PBE0-D3(BJ)/SMD//B3LYP-D4 gives the wet-etch reaction in which NH2O⁻(aq) breaks the Si-Si bond of silicon native oxide modeled as a SiH(OSiH3)2-SiH3 cluster (with 3 extra explicit water molecules and 1 M etchant, via an associative route) (remark: this method missed its lab check; the change with temperature is unreliable) a log10 k (Eyring, per bond, k in s⁻¹, 80 °C, 1 M etchant) of 6.4.

LC-ωPBE-D3(BJ)/SMD//B3LYP-D4 predicts that the aqueous cleavage of the Si-Ge bond of Si(GeH3)(OH)2-GeH3 (a cluster model of SiGe) by HF (2 further explicit waters, etchant at 1 mol/L, associative path) (remark: this method missed its lab check; the change with temperature is unreliable; ωB97M-V's barriers for Ge and SiGe are far above those from measured etch rates) has a log10 k (Eyring, per bond, k in s⁻¹, 80 °C, 1 M etchant) of -1.5.

ωB97M-V/C-PCM//B3LYP-D4 gives In–As bond cleavage in In(OH)2(H2O)-AsH2 (a cluster model of InAs) by OH⁻ in aqueous solution (6 additional explicit water molecules, 1 M etchant, hydrolysis) (remark: this method missed its lab check; the change with temperature is unreliable; the metal has fewer neighbors than in many solids, so may react far more easily than its film; the metal may hold too few waters; ωB97M-V's barriers on metals are below measured ones) a log10 k (Eyring, per bond, k in s⁻¹, 80 °C, 1 M etchant) of -1.4.

DLPNO-CCSD(T)/CBS//B3LYP-D4 plus ωB97M-V/SMD solvation gives Si–Si bond scission in SiF3-SiH3 (Si cluster model) by aqueous F⁻ in the presence of NH4⁺ (1 M pre-complexed etchant, +3 explicit H2O, associative route) (remark: this method missed its lab check; the change with temperature is unreliable) a base-10 logarithm of the per-bond Eyring rate in s⁻¹ at 80 °C and a pre-associated etchant concentration of 1 mol L⁻¹ of 0.0.

r2SCAN-D4/SMD//B3LYP-D4 gives the Si-H bond of SiH3-H broken by aqueous OH⁻ in the presence of N(CH3)4⁺ (1 M pre-complexed etchant, +3 explicit H2O, associative route) (remark: this method missed its lab check; the change with temperature is unreliable; rough, as its top isn't a saddle) a base-10 logarithm of the per-bond Eyring rate in s⁻¹ at 80 °C and a pre-associated etchant concentration of 1 mol L⁻¹ of 5.1.

ωB97M-V/C-PCM//B3LYP-D4 predicts that the aqueous cleavage of the Si-P bond of SiF3-PH2 (a cluster model of phosphorus-doped silicon) by F⁻ (3 further explicit waters, etchant at 1 mol/L, associative path) (remark: this method missed its lab check; the change with temperature is unreliable) has a log10 k (Eyring, per bond, k in s⁻¹, 80 °C, 1 M etchant) of 3.6.

r2SCAN-D4/SMD//B3LYP-D4 gives aqueous cleavage of the Ge-O bond in Ge(GeH3)(OH)2-OGeH3 (cluster model of germanium's native oxide) by HF2⁻ (with 3 extra explicit water molecules and 1 M etchant, via an associative route) (remark: this method missed its lab check; the change with temperature is unreliable) a log10 k (Eyring, per bond, k in s⁻¹, 80 °C, 1 M etchant) of 6.2.

ωB97M-V/C-PCM//B3LYP-D4 predicts that the breaking of the Si-N bond of Si(SiH3)3-NHSiH3 by HF in water (silicon-rich nitride cluster model) (with 3 extra explicit water molecules and 1 M etchant, via an associative route) (remark: this method missed its lab check; the change with temperature is unreliable; ωB97M-V's Si-N barriers are far below those from measured etch rates) has a log10 k (Eyring, per bond, k in s⁻¹, 80 °C, 1 M etchant) of 2.3.

LC-ωPBE-D3(BJ)/SMD//B3LYP-D4 gives the reaction of SnF3-NHSn(OH)3 (a model cluster for the oxidized tin nitride surface) with H2O2 in water that breaks the Sn–N bond without O–O cleavage (plus 3 explicit H2O, etchant conc. 1 M, route beginning with attachment of the incoming group to the metal) (remark: this method missed its lab check; the change with temperature is unreliable; the metal has fewer neighbors than in many solids, so may react far more easily than its film; the metal may hold too few waters; ωB97M-V's barriers on metals are below measured ones; forms with a further bridge, which can be much lower, were left out) a log10 k (Eyring, per bond, k in s⁻¹, 80 °C, 1 M etchant) of -0.3.

ωB97M-V/C-PCM//B3LYP-D4 gives H2O2/HCl oxidation of the Ge-H bond in the germanium cluster model GeH2(GeH3)-H, in water (concerted oxidation pathway, 3 extra explicit waters, 1 mol L⁻¹ pre-associated etchant) (remark: this method missed its lab check; the change with temperature is unreliable; B3LYP-D4 and ωB97M-V disagree, so the saddle may be misplaced; probably too high, as this functional overestimates saddles with a long O-O bond; ωB97M-V's barriers for Ge and SiGe are far above those from measured etch rates) a base-10 logarithm of the per-bond Eyring rate in s⁻¹ at 80 °C and a pre-associated etchant concentration of 1 mol L⁻¹ of -8.6.

LC-ωPBE-D3(BJ)/SMD//B3LYP-D4 predicts that the GeH(SiH3)2-SiH3 + H2SO5 reaction in water (Ge–Si bond oxidation, cluster model of SiGe) (concerted oxidation pathway, 3 extra explicit waters, 1 mol L⁻¹ pre-associated etchant) (remark: this method missed its lab check; the change with temperature is unreliable; ωB97M-V's barriers for Ge and SiGe are far above those from measured etch rates) has a base-10 logarithm of the per-bond Eyring rate in s⁻¹ at 80 °C and a pre-associated etchant concentration of 1 mol L⁻¹ of -10.9 and a base-10 logarithm of the per-bond Eyring rate in s⁻¹ at 130 °C and a pre-associated etchant concentration of 1 mol L⁻¹ of -9.0.